We ran MACE-MPA-0 (machine-learned potential) on a neutral Si vacancy (site 1 of 2) in GeSi3O8 [P2/m] (48-atom cell, from the pure elements) and found that its E_form is 13.2 eV.